Simulation summary

With HSE06-D3(BJ)//r2SCAN+rVV10, we obtain for the etch step (*N)(*O)2SiF + HF(g) → (*N)(*O)SiF2 + *OH (HF breaking the Si-O back bond) on amorphous Si2N2O with 1.7 NH2, 3.4 OH and 3.4 NH per nm² (at the Si that starts bonded to F at 1.59, O at 1.62, O at 1.62 and N at 1.70 Å, whose 1.62 Å bond breaks, 1.18 nm² cell) (remark: not checked against measurements; its edge-sharing tetrahedra may be unusually reactive; one patch of a glass that a learned potential made; one site of one small amorphous model; the surface is metastable, as it has a lower form) a reaction energy (from the separated reactants to the product) of -0.31 eV.
With r2SCAN, we obtain for interstitial N in Zn2SnO4 (space group P4122) (remark: the spin is unsure; a lower state may be missing) a local moment on the N atom (charge +1, in its PAW sphere) of 0.63 μB and a local moment on the N atom (charge 0, in its PAW sphere) of 0.47 μB.
Calculations on the first transition state in the aqueous cleavage of the Si-C bond of Si(OSiH3)(OH)2-CH3 (a cluster model of a low-k organosilicate) by F⁻ with NH4⁺ (3 further explicit waters, etchant at 1 mol/L, its parts already together, associative path; at this point: Si-F forms) with ωB97M-V/SMD//B3LYP-D4 yield a Si-C Wiberg bond order (bond to the leaving group) of 0.79, an intrinsic atomic orbital charge on the central Si of 1.81 e, an intrinsic atomic orbital charge on the leaving C of -0.93 e and a Si-F Wiberg bond order (forming bond) of 0.19.
With r2SCAN+rVV10 on r2SCAN geometries, we obtain for (100) cleavage through a layer of substitutional Cu on Ti sites in TiN (space group Fm-3m, #225) (areal density of Cu 2.79 per nm² (1 every 4 planar primitive cells), neutral cell, cut across a 2.12 Å interlayer gap, mixed Ti/N termination on each face) (remark: not checked against measurements) a change in the rigid work of separation per Cu atom (from the pure crystal's) of -0.51 eV, a peak traction (in rigid separation, estimated at r2SCAN's peak opening) of 31.1 GPa and a relative change in the peak traction (from the pure crystal's, estimated at r2SCAN's peak opening) of -8.5 %.
Calculations on a single Ge impurity atom in H-free SiOC glass with 9% C (q = 0, average of the lowest-energy sites of the cells) with PBEsol on r2SCAN geometries (remark: not checked against measurements; the glass is a bond-switching model) yield a solution energy (against bulk Ge) of 1.50 eV and a solution energy (against a free Ge atom) of -2.65 eV.
With r2SCAN, we obtain for an O atom (bonded to 1 In, 1 Ga and 2 Zn; 3.89 Å from the defect) at interstitial H (charge -1; as a hydroxyl; nearest metals Ga at 2.4 Å, Ga at 2.6 Å, Ga at 2.6 Å, Zn at 2.7 Å and Zn at 2.8 Å) in a-InGaZnO (In:Ga:Zn = 1:1:4) (remark: such values missed their lab check; a learned potential made the glass; it may ionize in a larger cell; metals trap two of the electrons, and in HSE06 such forms are almost never as stable as charge +1; includes a lasting rearrangement of the glass) a quadrupole coupling C_Q of ¹⁷O of -1.58 MHz and a field-gradient asymmetry η of 0.82.
Calculations on gaseous Rh(Me-amd)2 (name: bis(N,N'-dimethylacetamidinato)rhodium) with G0W0@ωB97X-D3(BJ)//ωB97X-D3(BJ) (remark: not checked against measurements) yield a binding energy of occupied level 31 (counted from the highest, with levels of like energy grouped) of 26.1 eV and a binding energy of occupied level 32 (counted from the highest, with levels of like energy grouped) of 28.7 eV.
Calculations on H2F3⁻-induced Si–N scission of Si(OSiH3)2(NH2)-NHSiH3 (SiON cluster model) in water (microsolvated by 3 extra waters, 1 mol/L etchant, associative route) with ωB97M-V/C-PCM//B3LYP-D4 (remark: this method missed its lab check; probably overstates the barrier, as another protonated group would leave first; ωB97M-V's Si-N barriers are far below those from measured etch rates) yield a Gibbs energy barrier at 25 °C (largest rise from the reactants or any minimum reached first) of 62.7 kJ/mol and a log10 of the Eyring rate per bond in s⁻¹ (25 °C, 1 mol/L of etchant) of 1.8.
With DD-PBE0 on HSE06 geometries, we obtain for interstitial Ir in β-Si3N4 (space group P63/m) (charge -2, spin 1/2, about C3h symmetry, nucleus: Si with 4 N at 1.78 to 1.86 Å and 1 Ir at 2.45 Å, 2.45 Å from the atom with the most spin, mean of 3 alike) (remark: this charge is never the stable one) a net spin on the atom (in its Voronoi cell) of 0.043 electrons.
Calculations on the reaction O-SiH2(SiH3)* + NH3 → O-SiH2(NH2)* + SiH4 (co-reactant's ligand exchange; following O-H* + Si3H8 → O-SiH2(SiH3)* + SiH4; the grafted Si is bonded to one O of the surface) on hydroxylated α-cristobalite SiO2(101) (single silanols, 4.9 OH/nm²) (A_cell = 1.63 nm²) with transition-state theory on HSE06-D3(BJ)//r2SCAN+rVV10 with a ωB97M-V cluster correction (remark: r2SCAN+rVV10 missed its lab check on barriers; a higher saddle may lie on the way) yield a log10 of the rate of crossing the barrier in s⁻¹ (from the gas at 1 Torr, per free site, 100 °C) of -10.8, a log10 of the rate of crossing the barrier in s⁻¹ (from the gas at 1 Torr, per free site, 200 °C) of -8.2, a log10 of the rate of crossing the barrier in s⁻¹ (from the gas at 1 Torr, per free site, 300 °C) of -6.4, a log10 of the rate of crossing the barrier in s⁻¹ (from the gas at 1 Torr, per free site, 400 °C) of -5.1, a log10 of the rate constant of crossing the barrier in s⁻¹ (from the adsorbed state, 100 °C) of -9.9 and a log10 of the rate constant of crossing the barrier in s⁻¹ (from the adsorbed state, 200 °C) of -5.3.
With transition-state theory with Eckart tunneling on ωB97M-V//ωB97X-D3(BJ) (ωB97X-V for some structures), we obtain for the homogeneous gas reaction in which WHBr4 and BH3 swap ligands to yield WH2Br3 and BH2Br (remark: not checked against measurements; a far lower saddle may exist; overstated, as the saddle lies below the reactants; another path may be far faster; strong spin-orbit coupling is left out) a log10 of the rate constant in cm³ molecule⁻¹ s⁻¹ (100 °C, high-pressure limit) of -9.8, a log10 of the rate constant in cm³ molecule⁻¹ s⁻¹ (200 °C, high-pressure limit) of -10.5, a log10 of the rate constant in cm³ molecule⁻¹ s⁻¹ (300 °C, high-pressure limit) of -11.0 and a log10 of the rate constant in cm³ molecule⁻¹ s⁻¹ (400 °C, high-pressure limit) of -11.3.
Calculations on interstitial H near the interface of Al2O3 on Ge(001) (0.3 Å into the Ge from interface 2, the lower (001) face of Ge against Al2O3, bonded to 1 O at charge +1, bonded to 1 O at charge -1) with HSE06 (remark: one site in one model; its rebonding leaves an atom further out short of a bond) yield a net spin moment (charge state 0) of 1 μB, a length of the H atom's shortest bond, to Ge (charge state 0) of 1.559 Å, an intrinsic atomic orbital (IAO) charge of the H atom (charge state 0) of -0.03 e and a largest Hirshfeld spin of one atom, on Ge (charge state 0) of 0.40 μB.
Calculations on an O atom (neighbours In at 2.05 Å (which has 5 O), In at 2.11 Å (6 O), In at 2.12 Å (6 O)) in amorphous In-Zn oxide (In:Zn = 5:1) (defect-free, quenched sample 1, 1 eV broadening, energy scale calibrated to ZnO's measured peak) with LAK with a full core hole on r2SCAN geometries (remark: not checked against measurements; a learned potential made the glass) yield a peak cross-section of the O K-edge absorption (1st of 2 peaks) of 0.81 Mb and a peak cross-section of the O K-edge absorption (2nd of 2 peaks) of 0.77 Mb.
Calculations on Ba on Hf's site next to Nb on Hf's site in monoclinic HfO2 (space group P21/c) (charge -1, atom: O with 1 Nb at 1.87 Å, 1 Hf at 2.13 Å and 1 Ba at 2.59 Å, 1.9 Å from the defect) with r2SCAN ΔSCF (remark: such values missed their lab check) yield a core-level O 1s binding-energy shift (relative to the same site in the perfect crystal) of -0.07 eV, a core-level O 1s binding-energy shift (relative to the mean over O's sites in the perfect crystal) of -0.31 eV, an initial-state part of the O 1s shift (relative to the same site in the perfect crystal) of 0.32 eV and a final-state (screening) part of the O 1s shift (relative to the same site in the perfect crystal) of -0.39 eV.
Calculations on gaseous MnEt(CO)5 (name: pentacarbonyl(ethyl)manganese) with PBE0-D3(BJ)//ωB97X-D3(BJ) (remark: not checked against measurements) yield an adiabatic electron affinity of 0.67 eV and an anion vertical detachment energy of 2.04 eV.
With HSE06 on r2SCAN geometries, we obtain for a Zn atom (bonded to 3 O and 1 H; to 5 O without the defect; 1.70 Å from the defect) at an O vacancy with one H 2.5 Å away (charge -1; as H on metal; the missing O was bonded to 1 In and 3 Zn; the metals nearest to the vacant site are Zn at 1.5 Å, Zn at 1.7 Å, In at 2.1 Å, Zn at 2.1 Å and Zn at 3.1 Å) in a-InZnO (In:Zn = 1:3) (remark: such values missed their lab check; a learned potential made the glass; it may ionize in a larger cell; metals trap two of the electrons, and in HSE06 such forms are almost never as stable as charge +1) a quadrupole coupling C_Q of ⁶⁷Zn of -20.3 MHz.
With r2SCAN+rVV10, we obtain for one Ar atom in non-crystalline Y2Si2O7 (static, min.-energy site, 1 cell, d(center–nearest atom) = 2.46 Å in pristine glass, min. contact d(Ar···O) = 2.72 Å) (remark: a learned potential made the glass; bonds of the glass change) a Bader charge of Ar of -0.03 e, a largest displacement of an atom of the glass of 2.14 Å, a strain energy of the glass of 0.27 eV and a strain energy that stays once the gas is removed of 0.03 eV.
Calculations on I atom on the Al-terminated θ-CuAl2(001) surface precovered with 19.2 H/nm² (slab cell with a surface area of 1.46 nm²) with rev-vdW-DF2 (remark: this method missed its lab check on clean surfaces; the layer rearranges into a higher form than its reference, and a lower one may exist) yield an adsorption energy (negative if bound) of -2.61 eV and a change in adsorption energy from the clean surface (positive if weaker) of 0.24 eV.
Calculations on an O atom (bonded to 3 In and 1 Ga; 3.28 Å from the defect) at an O vacancy (charge 0; the missing O was bonded to 1 In and 2 Ga; nearest metals Ga at 1.5 Å, In at 1.9 Å, Ga at 2.4 Å, In at 3.2 Å and Ga at 3.6 Å) in amorphous In-Ga oxide (In:Ga = 1:2) with r2SCAN (remark: such values missed their lab check; a learned potential made the glass) yield a quadrupole coupling C_Q of ¹⁷O of 2.85 MHz and a field-gradient asymmetry η of 0.85.
With PBEsol ΔSCF on r2SCAN+rVV10 geometries, we obtain for a C atom (in C6H5CoO; bonded to H, 2 C and Co; one of 4 alike) of the adsorbed product of the step CoCp(CO)2 → Co(C5H5)(CO)* + CO* on clean Ti(0001) (adsorption density 0.84 nm⁻²) (remark: not checked against measurements; the product may have lower forms) a core-level C 1s binding-energy shift (relative to C bonded to H, 2 C and Co in gaseous CoCp(CO)2, after adding the adsorbate-free surface's work function) of -1.92 eV.
Calculations on the etch step (*Si)3SiI + I(g) → (*Si)2SiI2 + *Si• (I• breaking the Si-Si back bond) on H-terminated Si(111) with one H per top-layer Si atom (1.15 nm² slab cell) with r2SCAN+rVV10 (remark: without the halogen atom's spin-orbit coupling) yield a zero-point correction to the adsorption energy before reaction of 0 eV.
Calculations on B transport along the (10-12)/[1-210] symmetric tilt grain boundary in hexagonal close-packed Ru with PBEsol (remark: the same calculation in r2SCAN missed its lab check) yield an energy of the substitutional B above the most stable state of B there of 0.26 eV and an energy of the interstitial B above the most stable state of B there of 0.00 eV.
Calculations on thermal ALD of W on W(110) from W(CO)6, then H2O2 (doses: 10 Pa for 2 s then 100 Pa for 10 s, with 5 s purges) with a mean-field microkinetic model on rev-vdW-DF2 (worse than guessing on published processes) (remark: this model missed its lab check; the model has no sink for the precursor's carbon, so any that stays limits growth; saturation is unsure, as dense layers rebuild the surface; rests on which adsorbates are assumed to crowd each other; the precursor may go on decomposing, so the real window may end far lower; the film may be impure) yield a lowest temperature of the ALD window (scanned from 50 to 400 °C) of 375 °C.
Calculations on the aqueous cleavage of the Si-Si bond of SiH(OH)2-SiH3 (a cluster model of silicon) by F⁻ with NH4⁺ (3 further explicit waters, etchant at 1 mol/L, its parts already together, associative path) with ωB97M-V/SMD//B3LYP-D4 (remark: this method missed its lab check) yield a gas-phase electronic part of the Gibbs energy barrier at 25 °C of -6.5 kJ/mol, a continuum solvation part of the Gibbs energy barrier at 25 °C of -9.5 kJ/mol, a zero-point part of the Gibbs energy barrier at 25 °C of 8.8 kJ/mol, a thermal enthalpy part of the Gibbs energy barrier at 25 °C of -1.0 kJ/mol and an entropic (-TΔS) part of the Gibbs energy barrier at 25 °C of 53.7 kJ/mol.
Calculations on the recoil ejection of W from the surface of bare WC(0001), ending in W (single trajectory, topmost W bonded to 3 C atoms of the slab and given 13.21 eV of kinetic energy along the outward normal, 0.88 nm² supercell, T = 0 K) with r2SCAN molecular dynamics yield a magnetic moment within the W's atomic spheres (at 15.29 fs) of 0.00 μB, a magnetic moment within the W's atomic spheres (at 30.88 fs) of 1.33 μB, a magnetic moment within the W's atomic spheres (at 49.08 fs) of 2.72 μB, a magnetic moment within the W's atomic spheres (at 72.47 fs) of 3.45 μB, a magnetic moment within the W's atomic spheres (at 98.46 fs) of 3.87 μB and a magnetic moment within the W's atomic spheres (at 129.66 fs) of 4.18 μB.
With HSE06, we obtain for a substitutional nickel impurity at the hafnium site in HfSiO4 (space group I4_1/amd, #141) (charge -1, spin 3/2, about Cs symmetry, nucleus: O with 1 Si at 1.62 Å, 1 Ni at 2.13 Å and 1 Hf at 2.21 Å, 2.13 Å from the atom with the most spin) a net p spin on the atom (in its PAW sphere) of 0.047 electrons.
Calculations on the band of the antisymmetric Al-O stretch of O bonded to three Al (mixed with the Al-O stretch of O bonded to Al and Mo; the higher in wavenumber of 2 such; one mode per cell) at the reacting site after the step MoO2Cl2 → MoOCl2* + O* on clean Al(111) (1.1 nm² per periodic cell) with PBEsol (remark: such values missed their lab check in r2SCAN+rVV10; the product may have lower forms) yield a harmonic wavenumber of 592 cm-1.
Calculations on Ga on Hf's site next to Ti on Hf's site in HfZrO4 (space group Pc) (polar orthorhombic phase, Hf and Zr in alternate (001) planes, charge 0, spin 1/2, about C1 symmetry, nucleus: Zr with 7 O at 2.03 to 2.25 Å, 2.18 Å from the atom with the most spin) with HSE06 (remark: not checked against measurements; a lower, rearranged state exists) yield a quadrupole coupling eQVzz/h of ⁹¹Zr of -24.7 MHz and a field-gradient asymmetry η of 0.70.
Calculations on the vapor-phase conversion of MoI4 into MoH2I4 via H2 oxidative addition with CCSD(T)//ωB97X-D3(BJ) (remark: the same calculation in ωB97M-V missed its lab check on activation energies; the saddle lies below the product; its basis overbinds saddles with such heavy atoms, so the barrier is probably too low) yield an activation enthalpy at 298 K (from separated reactants, singlet path) of 87.8 kJ/mol.
Calculations on isolated Zr atom on free-standing monolayer octahedral (1T) PtSe2 with one Pt site vacant (adsorption from the upper side, 47 sheet atoms per supercell) with r2SCAN+rVV10 yield a highest filled level relative to the vacuum (on the atom's side) of -5.75 eV and a lowest empty level relative to the vacuum (on the atom's side) of -4.46 eV.
With RPBE//rev-vdW-DF2, we obtain for the decomposition of surface-bound NH2 to surface-bound NH and hydrogen adatom on Ir(100) an activation barrier from the adsorbed reactant of 1.34 eV.
Calculations on carbon at an interstitial site near the interface of nitrided SiO2 with the polar basal faces of 4H-SiC (0.6 Å into the amorphous SiO2 from interface 2, the C face, (000-1), of 4H-SiC against nitrided SiO2, bonded to 2 C at charge +2, bonded to 1 C + 3 Si at charge -2, Fermi level at the VBM of 4H-SiC, against graphite) with r2SCAN (remark: one site in one model; includes a wider rearrangement of the stack; its rebonding leaves an atom further out short of a bond; the defect moves or rebonds away from this site; not converged with the cell's size; not checked against measurements) yield a formation energy (charge 0) of 0.93 eV.